With r2SCAN, we obtain for phosphorus on the arsenic sublattice at the As-core 90° Shockley partial dislocation in gallium(III) arsenide (GaAs) (F$\bar{4}$3m, cubic) (Burgers vector 1/6⟨112⟩, line along ⟨110⟩, glide plane (111), core structure: glide set, with the double-period reconstruction, one defect per 16.0 Å of line) a distance between P and its closest neighboring atom at the core, charge 0 of 2.32 Å, a Löwdin atomic charge of P at the dislocation core (defect charge state 0) of -0.07 e, a distance r from the core center, most stable site, charge state 0 of 4.4 Å and a percentage excess in Voronoi volume, in the pristine core, at its preferred site in charge state 0 of -6.0 %.